Compound & Symmetry & Case & Functional & Remark & Result \\
\hline
Co₃Si & P6₃/mmc, hexagonal & uniaxially strained by +1.2% along [0001] & MS-B86bl & - & N(E) within ~0.2 eV of EF 0.813 states/eV per atom; E_strained − E_unstrained 2.006 meV per atom; uniaxial stress (tension positive) 5.326 GPa \\
Co₂InGe₂ & P-3m1, trigonal & - & SevenNet-l3i5 (machine-learned potential) & - & ΔHf -0.08 eV/atom \\
Pd₃B & P6₃22, hexagonal & - & optB88-vdW & - & N(E) within ~0.2 eV of EF 0.345 states/eV per atom \\
Ga₆N₂P₂SbAs & P1, triclinic & - & DFT (LDA) & doubtful: it includes the strain energy of another functional's geometry & ΔHf -0.29 eV/atom \\
ordered Sc₀.₂Ga₀.₄Al₀.₄N & R3m, rhombohedral & - & evGW0@PBEsol & - & calculated direct band gap 3.862 eV \\
Cd2HgZnSe3S & Pmm2 & -1.2% biaxial strain in the (001) plane & DFT-r2SCAN & - & lowest optical phonon frequency at Γ (imaginary shown as negative) 20.13 cm-1 \\
Li₂CaCd₂Te₄ & C2/m, monoclinic & - & GW (G0W0@r2SCAN) & - & calculated direct band gap 2.642 eV \\
GaAl₆Sb₇ & I-4m2, tetragonal & - & HSEsol & - & calculated energy gap 1.49 eV \\